Calculated properties

We ran PBEsol ΔSCF on r2SCAN+rVV10 geometries on a Zr atom (in C6H18N3Zr; bonded to 3 N, and to 3 O of the surface) of the adsorbed product of the step O-H* + Zr(NMe2)4 → O-Zr(NMe2)3* + HNMe2 on hydroxylated α-Al2O3(0001) (15.3 bridging OH/nm²) (coverage 0.73 per nm²) (remark: its lab check passed, but had no case like this; its calibration, in a metal, may not carry over; the product may have lower forms; less sure for a transition metal in a compound) and found that its Zr 3d5/2 XPS peak position on a binding-energy scale zeroed at the adsorbate-free surface's vacuum level and calibrated with one measured line is 184.24 eV.

When a carbon–carbon defect pair (CO–CO) in baddeleyite-type HfO2 (charge -1, spin 1/2, on the O site with 4 Hf at a mean 2.20 Å and the O site with 3 Hf at a mean 2.08 Å, about C1 symmetry, nucleus: C with 1 C at 1.47 Å and 3 Hf at 2.14 to 2.23 Å, part of the defect and with the most spin) is calculated with DD-PBE0 on HSE06 geometries, the isotropic ¹³C hyperfine coupling constant is 23.8 MHz, the anisotropic ¹³C HFC A_aniso (A∥ = A_iso + 2A_aniso) is 32.9 MHz and the Voronoi spin population of the atom is 0.404 electrons.

When H atom loss from gaseous InH3(C2H4) to form InH2(C2H4) is calculated with CCSD(T)//ωB97X-D3(BJ) (remark: not checked against measurements), the ΔE_diss(0 K) is 3.03 eV.

When N on Si's site in zinc-blende SiGe (F-43m) (an ordered alloy, charge 0, spin 1/2, about Td symmetry) is calculated with PBEsol on HSE06 geometries, the total spin population on the Ge atoms is 0.55 electrons, the total spin population on the N atoms is 0.09 electrons and the total spin population on the Si atoms is 0.36 electrons.

When an O atom (neighbours In at 2.11 Å (which has 5 O), In at 2.25 Å (6 O), In at 2.27 Å (6 O), In at 2.39 Å (6 O)) in amorphous phase of InGaZnO4 (270 K/ps quench) (defect-free, quenched sample 3) is calculated with LAK ΔSCF on r2SCAN geometries (remark: not checked against measurements; a learned potential made the glass), the ΔBE(O 1s) relative to the O mean in the defect-free film is -0.30 eV.

When the reaction Si-CH3 + NH3 → Si-NH2 + CH4 of one molecule with one Si-CH3 bond in methyl-terminated OSG (SiCOH) with Me/Si ≈ 0.33 (Si30C10O55H30 cell) (at one 1.83 Å bond picked as typical, with the attacked Si bonded to 3 O and 1 C, and the leaving C to 3 H and 1 Si at angles of 108°, 112° and 113° to the bond) is calculated with r2SCAN+rVV10 (remark: barely checked against measurements; the glass is a bond-switching model; probably about 0.2 eV too low, to judge by coupled cluster on molecules), the transition-state energy relative to the gas-phase molecule and pristine glass is 2.03 eV and the barrier height from the molecule's lowest-energy configuration adjacent to the bond is 2.31 eV.

We ran DFT (PBEsol) on wurtzite AlN doped with O (6.25% of anion sites), charge-compensated by cation vacancies (2.08% of cation sites) (stress-free, Al47N45O3 cell, uniform polarization reversal through the layered hexagonal structure) (remark: the same calculation in r2SCAN+rVV10 missed its lab check; real films switch at far lower fields) and found that its intrinsic E_c from the steepest slope of the path (forward) is 26.5 MV/cm and its backward-switching intrinsic E_c, from the steepest gradient of the energy–polarization path is 26.5 MV/cm.

We ran r2SCAN-D4//PBE0-D3(BJ) on the gas-phase reaction NbCl4Br → NbCl4 + Br (remark: not checked against measurements) and found that its reaction enthalpy for bond cleavage at 298 K is 239.2 kJ/mol.

When AlFI3 on Al-terminated gamma-TiAl(110) is calculated with optB88-vdW//rev-vdW-DF2 (remark: the same calculation in rev-vdW-DF2 missed its lab check), the ΔE_f [Al(s), HF(g), HI(g), H2(g) reference] is -6.64 eV.

We ran scalar-relativistic PBE0 on an isolated neutral Ne–Cd atom pair (lowest electronic state found, classical scattering by the repulsive part of the potential, by centre-of-mass energy) (remark: not checked against measurements) and found that its diffusion cross section at 100 eV is 3.43 Å², its diffusion cross section at 300 eV is 1.99 Å², its diffusion cross section at 1000 eV is 0.978 Å² and its diffusion cross section at 3000 eV is 0.458 Å².

We ran ωB97M-V//ωB97X-D3(BJ) on the gas-phase dissociative ionization e⁻ + SiMe2(OEt) → SiMe(OEt) + CH3⁺ + 2 e⁻ (remark: not checked against measurements) and found that its thermochemical threshold at 0 K is 11.81 eV.

We ran CCSD(T)//ωB97X-D3(BJ) on the gas-phase electron–BiCl3 collision process yielding the BiCl2⁺ fragment ion, a neutral Cl atom and 2 free electrons (remark: not checked against measurements) and found that its thermochemical threshold at 0 K is 11.35 eV.